DFT results

Fe3Al2B2 (iron aluminum boride) [Cmmm, #65], (1 0 0) surface, 4.3 Å thick film by PBEsol+DMFT → calculated bandgap energy 0.00 eV
intermetallic CaNiGa4 [Pmma, #51] by hybrid DFT (HSE06) → density of states N(E) averaged over approximately E_F ± 0.4 eV 0.250 states/eV per atom
intermetallic TiIrAl2 [I-4m2, #119], (1 0 0) surface, 7.8 Å thick film by DFT-PBEsol → density of states N(E) averaged over approximately E_F ± 0.2 eV 0.509 states/eV per atom
A15 Mo3Ge [Pm-3n], Co substituting for Ge, 12.5% Co by N12 → density of states N(E) averaged over approximately E_F ± 0.4 eV 0.591 states/eV per atom
intermetallic Pd2Cu [I4/mmm, #139], (0 0 1) surface, 11.0 Å thick film by DFT (r2SCAN) → mean nearest-neighbor separation 2.606 Å, film thickness (nucleus to nucleus) 9.040 Å, smallest interatomic separation 2.598 Å
Sr3Cd2P4 [C2/m], (010) surface, 8.6 Å film by r²SCAN+D3(BJ)-ATM → CBM depth below vacuum 2.75 eV
M-YTaO4 [C2/c], Sn substituting for Ta, 1 in 4 by DFT (LDA) (remark: doubtful: it includes the strain energy of another functional's geometry) → ΔE_sub 6.76 eV
SnCs2Cl4I2 [I4/mmm, #139] by DFT-PBEsol (remark: doubtful) → mean electronic dielectric constant ε_∞ 3.665, long-wavelength index of refraction (isotropic average) 1.914
RbK2Cl3 (rubidium potassium chloride) [Immm, #71] by PBE0@PBE → calculated smallest direct gap 7.136 eV
intermetallic PtPdAgAl [P4mm, #99], Al-site Cd, 1/8 substitution by HISS → density of states N(E) averaged over approximately E_F ± 0.4 eV 0.210 states/eV per atom
intermetallic MgAu2AgAl2 [P-3m1, #164] by HSE12 → calculated bandgap energy 0.00 eV
HfSn3S2Se6 [Pm], Te substituting for S (next to 3 Sn), 1 in 8 by PET-OMat-S+D3(BJ) (machine-learned potential) → ΔE_sub 0.68 eV
intermetallic SrCa2LaRu [P4/mmm, #123] by DFT-PBEsol → density of states N(E) averaged over approximately E_F ± 0.4 eV 0.890 states/eV per atom
TiV2C2 (titanium vanadium carbide) [R-3m, #166], (11-20) surface, 5.9 Å thick film by hybrid DFT (HSE06) → calculated bandgap energy 0.00 eV
intermetallic Nb5Mo4Ru [P4/mmm, #123], (1 0 1) surface, 12.5 Å thick film by GAM → density of states N(E) averaged over approximately E_F ± 0.2 eV 0.865 states/eV per atom
MnCrF5 (manganese chromium fluoride) [C2/c, #15] by LC-ωPBE → calculated width of the largest electronic gap close to E_F 9.464 eV, calculated occupied-unoccupied gap 9.464 eV, highest spin magnetic moment among all atomic sites 4.398 μ_B
Ca3Zn2As4 (calcium zinc arsenide) [C2/m, #12], (0 1 0) surface, 8.2 Å thick film by DFT (r2SCAN) → surface formation energy 0.89 J/m2
InCu3O2 (indium copper oxide) [Cmce, #64], (1 1 0) surface, 11.4 Å thick film by DFT-PBEsol → CBM depth below vacuum 4.23 eV
AlCuSTe [Cc, #9], Te-site Cl, 1/8 substitution by DFT (r2SCAN) → a 8.050 Å, b-axis length 7.969 Å, unit-cell edge length c 6.831 Å, average distance from the dopant site to its 4 nearest neighbors 2.899 Å, change in average atomic volume -0.123 %
Mg2NiO4 (magnesium nickel oxide) [Imma, #74], Ni-site Co, 1/8 substitution by DFT (r2SCAN) → a 5.809 Å, b-axis length 5.816 Å, unit-cell edge length c 8.335 Å, average distance from the dopant site to its 6 nearest neighbors 1.947 Å, change in average atomic volume 0.331 %
AuCuSi2 (gold copper silicide) [P2/m, #10], neutral antisite Si on the Au sublattice, supercell size: 32 atoms by hybrid DFT (HSE06) → density of states N(E) averaged over approximately E_F ± 0.4 eV 0.185 states/eV per atom
ordered Zr2Se0.25S0.75 [Imm2, #44] by PET-OMAD-S (machine-learned potential) → formation energy -1.12 eV/atom
PtSn3S5Te3 [Cm, #8], Sn-site Al (site 1 of 3), 1/6 substitution by rVV10 → ΔE_sub -1.14 eV
CsNbCl6 [R-3m], W substituting for Nb, 1 in 4 by r²SCAN0 → total spin moment per cell 1 μ_B, highest spin magnetic moment among all atomic sites 0.792 μ_B
Sr2CN2F2 [P-3m1, #164], (11-20) surface, 6.0 Å thick film by HISS → calculated bandgap energy 3.95 eV
WSTe [Pm, #6], nanosheet, thickness 1 layer by optB88-vdW → ionization potential (IP) 5.04 eV
La4Pt3Cu [Pmm2], Al substituting for Pt (site 3 of 3), 1 in 12 by DFT-PBEsol → density of states N(E) averaged over approximately E_F ± 0.4 eV 0.798 states/eV per atom
intermetallic Ir4Rh5Ni [P4/mmm, #123], (1 1 0) surface, 7.6 Å thick film by DFT (r2SCAN) → density of states N(E) averaged over approximately E_F ± 0.2 eV 1.460 states/eV per atom, spin polarization near the Fermi level -2.35 %, highest spin magnetic moment among all atomic sites 0.934 μ_B
intermetallic RuRh3 [I4/mmm, #139], (1 0 0) surface, 3.8 Å thick film by DFT (r2SCAN) → surface formation energy 2.73 J/m2
MgLa2HfO6 (magnesium lanthanum hafnium oxide) [P21/c, #14] by DFT-PBEsol → shear modulus (VRH average) 76.73 GPa, polycrystalline Young's modulus (Hill) 196.4 GPa, Poisson's ratio from the Hill-averaged bulk and shear moduli 0.280
intermetallic Mg2Au2Ag3 [C2/m, #12], (1 0 0) surface, 8.8 Å thick film by DFT-PBEsol → surface formation energy 1.21 J/m2
La6Sn3O2 [I4/mmm], (101) surface, 4.8 Å film by DFT (r2SCAN) → surface formation energy 0.77 J/m2